CCSD(T)//ωB97X-D3(BJ) predicts that the gas-phase addition MoOF4 + SiH4 → MoH(SiH3O)F4 (remark: not checked against measurements; its basis overbinds saddles with such heavy atoms, so the barrier is probably too low) has a Δ‡H at 298 K (singlet PES, referenced to separated reactants) of 141.5 kJ mol⁻¹.

r2SCAN gives the Σ5 (210)[001] symmetric tilt grain boundary in β-Sn (remark: not checked against measurements) a bulk cleavage energy on the grain boundary planes of 1.01 J/m^2.

r²SCAN ΔSCF on r²SCAN+rVV10 geometries gives a C atom (in C6H10; bonded to 3 H and C; one of 2 alike) of reacted 3-hexyne (turned into C7H13 (with CH3 from the slab, on Si)) on α-cristobalite SiO2(101) surface with 2.4 OSi(CH3)3 and 2.4 OH groups per nm² (adsorption density 0.61 nm⁻²) (remark: not checked against measurements; one of several forms of this termination; other products may be lower) a core-level C 1s binding-energy shift (relative to C bonded to 3 H and C in gaseous hexyne) of -1.46 eV, an initial-state part of the C 1s shift (relative to C bonded to 3 H and C in gaseous hexyne) of -0.40 eV and a final-state (screening) part of the C 1s shift (relative to C bonded to 3 H and C in gaseous hexyne) of -1.06 eV.

r²SCAN-D4//ωB97X-D3(BJ) gives the gas-phase dissociative electron attachment e⁻ + Ti(NEtMe)2 → Ti(NEtMe) + NEtMe⁻ (remark: not checked against measurements; a ground state's spin is unsure) a thermochemical threshold Eth(0 K) of 2.99 eV.

HSE06 on r²SCAN geometries gives a Zn atom (bonded to 4 O; 3.71 Å from the defect) at an O vacancy holding one H (charge +1; as H on metal; the missing O was bonded to 1 In, 1 Ga and 2 Zn; nearest metals Ga at 1.7 Å, In at 2.2 Å, Zn at 2.9 Å, Zn at 3.0 Å and Zn at 3.0 Å) in amorphous In-Ga-Zn oxide (In:Ga:Zn = 3:1:2) (remark: such values missed their lab check; a learned potential made the glass; includes a lasting rearrangement of the glass) a C_Q(⁶⁷Zn) of -24.3 MHz.

PBEsol (partly with r²SCAN force constants) + T-matrix and Boltzmann transport predicts that As on Al's site in wurtzite AlN (P63mc) (charge +2, no free-carrier scattering, 1e20 defects/cm³, averaged over directions) (remark: the same calculation in r2SCAN missed its lab check on dopants that give free carriers; the defect's scattering is probably a little low) has a κ_lat at 300 K with boundary scattering (L = 20 nm) of 28.5 W/(m K), a κ_lat at 300 K with boundary scattering (L = 100 nm) of 60.3 W/(m K) and a κ_lat at 300 K with boundary scattering (L = 1000 nm) of 105 W/(m K).

r²SCAN with half a core hole predicts that an O atom (neighbours Zn at 1.99 Å (which has 4 O), In at 2.05 Å (4 O), In at 2.12 Å (5 O), Zn at 2.12 Å (4 O); 3.0 Å from the defect) at an O vacancy (charge 0; the missing O was bonded to 1 In, 1 Ga and 1 Zn; nearest metals Ga at 1.6 Å, Zn at 1.6 Å, In at 2.0 Å, In at 3.5 Å and Ga at 3.6 Å) in amorphous In-Ga-Zn oxide (In:Ga:Zn = 2:1:2) (1 eV broadening, energy scale calibrated to ZnO's measured peak) (remark: such values missed their lab check; a learned potential made the glass) has an O K-edge absorption onset at a cross section of 0.25 Mb of 530.87 eV, an intensity-weighted mean energy of the O K-edge absorption (528–548 eV) of 538.96 eV, an O K-edge XAS peak position (1st of 3 peaks) of 534.0 eV, an energy of the 2nd of 3 maxima in the oxygen K-edge X-ray absorption spectrum of 540.3 eV and an O K-edge XANES peak position (peak 3 of 3) of 542.3 eV.

LAK on r²SCAN geometries predicts that an O atom (bonded to 3 Ga; to 4 Ga without the defect; 2.62 Å from the defect) at interstitial H (charge -1; as H on metal; nearest metals Ga at 1.6 Å, Ga at 2.3 Å, Ga at 2.6 Å, Ga at 2.7 Å and Ga at 3.1 Å) in amorphous form of Ga2O3 (remark: such values missed their lab check; a learned potential made the glass; usually not the lowest form at this charge; includes a lasting rearrangement of the glass) has a ¹⁷O quadrupolar coupling constant C_Q of 4.37 MHz.

transition-state theory on HSE06-D3(BJ)//r²SCAN+rVV10 predicts that the reaction PH2* + H* → PH* + H2(g) (elimination from an adsorbed fragment; the group's H leaves with the other site's H, and its P atom bonds to that site) at two neighbouring atoms of a step's edge (Si-PH2 and Si-H) on stepped silicon (001)-(2×1) surface, nonrebonded SB edge structure, all other surface sites capped by H (periodic surface cell, 4.73 nm²) (remark: not checked against measurements) has a log10 of the rate coefficient for crossing the barrier, in s⁻¹, at 400 °C of -3.5, a log10 of the rate coefficient for crossing the barrier, in s⁻¹, at 600 °C of 0.5, a log10 of the rate coefficient for crossing the barrier, in s⁻¹, at 800 °C of 3.0 and a log10 of the rate coefficient for crossing the barrier, in s⁻¹, at 1000 °C of 4.8.

r²SCAN on r²SCAN+rVV10 geometries gives an N atom (bonded to 2 C and Si, and to Al of the surface) of intact adsorbed SiH3(NiPr2) on non-crystalline Al2O3 carrying 7.2 fluorine atoms per nm² of surface (adsorption density 0.90 nm⁻²) (remark: one small patch, and a learned potential made the glass; the surface is metastable, as it has a lower form; a bond of the surface opens) a Q_Bader of N (ground state) of -1.55 e, a Q_Bader of N (final state, incl. core-hole charge) of -1.34 e and a Bader electrons gained by the adsorbate upon core-hole creation (overestimates the charge transfer) of 0.12.

HSE06 ΔSCF on r²SCAN geometries predicts that a metal with a share of the trapped electrons at interstitial H (charge -1; with two electrons trapped on metals) in amorphous In-Zn oxide (In:Zn = 1:1) (remark: not checked against measurements; a learned potential made the glass; most sites may ionize in a larger cell; some sites aren't minima in HSE06; most sites include a lasting rearrangement of the glass; most sites are probably less stable than at charge +1) has a site-to-site variation (1σ) in the In 3d core-level shift across the 21 sites where the atom in question is In of 0.27 eV.

HSE06 on r²SCAN geometries predicts that GaAs:Mg (F-43m, [Mg] = 1.4×10²¹ cm⁻³, 6.25% of the Ga sublattice) (periodically doped with neutral impurities, r2SCAN cell parameters from before doping, excluding SOC) (remark: not checked against measurements) has an E_VBM − EF of 0.324 eV and a depth of EF below the CB edge of 1.691 eV.

r²SCAN+rVV10 on rescaled rev-vdW-DF2 geometries predicts that substitutional Cl at a top-layer Si site of the Si-terminated C54-TiSi2(111) surface (c > b > a cell setting, Cl does not stay on the site when relaxed) (remark: the same calculation in rev-vdW-DF2 missed its lab check on pure metals; the clean surface is partly reconstructed) has a Cl_Si defect formation energy with chemical potentials fixed by gas-phase HCl minus ½ H2 for Cl and the elemental solid for Si of -1.14 eV and a segregation energy relative to the equivalent site 4.4 Å below the surface (negative if this site is favored) of -3.31 eV.

HSE06 ΔSCF on r²SCAN geometries gives an O atom (neighbours Ga at 1.83 Å (which has 4 O), Ga at 1.90 Å (3 O), Zn at 1.99 Å (4 O); 3.01 Å from the defect) at an O vacancy (charge 0; the missing O was bonded to 2 Ga and 1 Zn; nearest metals Ga at 1.6 Å, Ga at 1.8 Å, Zn at 2.5 Å, Ga at 3.0 Å and Ga at 3.3 Å) in amorphous Ga-Zn-O with Ga:Zn = 5:1 (remark: not checked against measurements; a learned potential made the glass) an oxygen 1s core-level binding energy minus its mean value in the film without defects of -0.60 eV.

ωB97M-V/SMD//B3LYP-D4 predicts that the second transition state in the aqueous cleavage of the Si-Si bond of SiH2(OH)-SiH2BH3⁻ (a cluster model of boron-doped silicon) by OH⁻ (3 further explicit waters, etchant at 1 mol/L, associative path; at this point: Si-Si breaks) (remark: continuum solvation is poor at so high a charge) has a Si–Si(leaving group) Wiberg bond index of 0.39, a charge of the central Si in Knizia's intrinsic atomic orbital scheme of 1.20 e and an IAO charge on the leaving Si of -0.18 e.

r²SCAN-D4//ωB97X-D3(BJ) gives the reactant complex of the gas-phase oxidative addition Ru(CH3)Cp(CO) + HI → RuH(CH3)CpI(CO) (singlet) (remark: not checked against measurements) a ΔH_298 with respect to the isolated reactants of -74.0 kJ mol⁻¹.